{"formula": "ordered Hf0.2Ti0.8S2", "sg": "C2/m, #12", "case": "(001)-plane biaxial strain: +1.6%", "xc": "r²SCAN+rVV10", "longest S–neighbour distance in the first coordination sphere [Å]": 2.526, "strain along the (001) plane normal [%]": -0.949}
{"formula": "AgCuFr2S4Ti", "sg": "C222, #21", "case": "[010] axis strained uniaxially by -2%", "xc": "r2SCAN meta-GGA", "longest S–neighbour distance in the first coordination sphere [Å]": 2.586}
{"formula": "Sn2S3Se", "sg": "Ima2", "case": "-2% biaxial strain in the (001) plane", "xc": "r2SCAN meta-GGA", "longest S–neighbour distance in the first coordination sphere [Å]": 2.595, "strain along the (001) plane normal [%]": 1.093}
{"formula": "monoclinic dicopper tin trisulfide", "case": "[001] axis strained uniaxially by +0.5%", "xc": "DFT (PBEsol)", "longest S–neighbour distance in the first coordination sphere [Å]": 2.520, "mean transverse normal strain [%]": -0.163}
{"formula": "Br2S2Zr", "sg": "C2/m, #12", "case": "(001)-plane biaxial strain: +1%", "xc": "HSE06+D3", "longest S–neighbour distance in the first coordination sphere [Å]": 2.038, "strain along the (001) plane normal [%]": -0.505}
{"formula": "SSe5TiZr2", "sg": "Cm, #8", "case": "at p = 2 GPa", "xc": "r²SCAN+D3(BJ)", "longest S–neighbour distance in the first coordination sphere [Å]": 2.534, "ΔV/V0 [%]": -5.104}
{"formula": "α-tin monosulfide", "sg": "Pnma, #62", "case": "[010] axis strained uniaxially by -1.5%", "xc": "HSE06 hybrid DFT", "longest S–neighbour distance in the first coordination sphere [Å]": 2.631, "mean transverse normal strain [%]": 0.780}
{"formula": "ordered Hf0.5Zr0.5S2", "sg": "P2/m, #10", "case": "(001)-plane biaxial strain: -0.8%", "xc": "r²SCAN+D3(BJ)", "longest S–neighbour distance in the first coordination sphere [Å]": 2.564, "strain along the (001) plane normal [%]": 0.199}
{"formula": "C2CoN2S2", "sg": "C2/m, #12", "case": "at p = 1 GPa", "xc": "r²SCAN+rVV10", "longest S–neighbour distance in the first coordination sphere [Å]": 1.639, "ΔV/V0 [%]": -3.829}
{"formula": "KS3Sn", "sg": "P-1, #2", "case": "(001)-plane biaxial strain: -3%", "xc": "r2SCAN meta-GGA", "longest S–neighbour distance in the first coordination sphere [Å]": 2.560, "strain along the (001) plane normal [%]": 3.147}
{"formula": "Bi2O2S (bismuth oxysulfide)", "sg": "Pnnm, #58", "case": "at p = 8 GPa", "xc": "r2SCAN meta-GGA", "longest S–neighbour distance in the first coordination sphere [Å]": 3.761, "ΔV/V0 [%]": -8.817}
{"formula": "In2S (indium(I) sulfide)", "sg": "Cmcm, #63", "xc": "r2SCAN meta-GGA", "longest S–neighbour distance in the first coordination sphere [Å]": 2.979}
{"formula": "ordered PtSe0.5S0.5", "sg": "Fmmm, #69", "xc": "HSE06 hybrid DFT", "longest S–neighbour distance in the first coordination sphere [Å]": 2.358}
{"formula": "Ag2HgSSnTe3", "sg": "Cm, #8", "case": "at p = 6 GPa", "xc": "DFT (PBEsol)", "longest S–neighbour distance in the first coordination sphere [Å]": 2.783, "ΔV/V0 [%]": -14.07}
{"formula": "Cd4HgS4Te", "sg": "Imm2, #44", "case": "(001)-plane biaxial strain: +2%", "xc": "HSE06 hybrid DFT", "longest S–neighbour distance in the first coordination sphere [Å]": 2.589, "strain along the (001) plane normal [%]": -2.957}
{"formula": "Cu2SiS2Te", "sg": "Imm2", "case": "at 8 GPa", "xc": "r2SCAN meta-GGA", "longest S–neighbour distance in the first coordination sphere [Å]": 2.233, "ΔV/V0 [%]": -8.274}
{"formula": "Cd3HgSTe3", "sg": "Pm", "case": "at 3 GPa", "xc": "HSE06 hybrid DFT", "longest S–neighbour distance in the first coordination sphere [Å]": 2.575, "ΔV/V0 [%]": -5.898}
{"formula": "Ag2CdS4Sn", "sg": "Pm, #6", "case": "[100] axis strained uniaxially by +4.5%", "xc": "r2SCAN meta-GGA", "longest S–neighbour distance in the first coordination sphere [Å]": 2.747, "mean transverse normal strain [%]": -1.655}
{"formula": "Cl2PtS2", "sg": "C2/m, #12", "case": "[010] axis strained uniaxially by +2.4%", "xc": "HSE06+D3", "longest S–neighbour distance in the first coordination sphere [Å]": 2.060, "mean transverse normal strain [%]": -0.637}
{"formula": "ordered In0.5Ga0.5S", "sg": "Pmn21, #31", "case": "[010] axis strained uniaxially by -0.8%", "xc": "r2SCAN meta-GGA", "longest S–neighbour distance in the first coordination sphere [Å]": 2.533, "mean transverse normal strain [%]": 0.603}
{"formula": "Al4S4SeTe", "sg": "Cm, #8", "case": "(100)-plane biaxial strain: -1.5%", "xc": "r²SCAN+D3(BJ)", "longest S–neighbour distance in the first coordination sphere [Å]": 2.382, "strain along the (100) plane normal [%]": 1.402}
{"formula": "Nb2S8SnTi", "sg": "P-1, #2", "case": "[001] axis strained uniaxially by +1.5%", "xc": "r²SCAN+D3(BJ)", "longest S–neighbour distance in the first coordination sphere [Å]": 2.580, "mean transverse normal strain [%]": -0.293}
{"formula": "Ag2In2Se3S", "sg": "Pm", "case": "-1% uniaxial strain along [010]", "xc": "r2SCAN meta-GGA", "longest S–neighbour distance in the first coordination sphere [Å]": 2.496, "mean transverse normal strain [%]": 0.404}
{"formula": "AgBi3S6", "sg": "P-1, #2", "case": "[010] axis strained uniaxially by +1.6%", "xc": "r2SCAN meta-GGA", "longest S–neighbour distance in the first coordination sphere [Å]": 3.058, "mean transverse normal strain [%]": -0.737}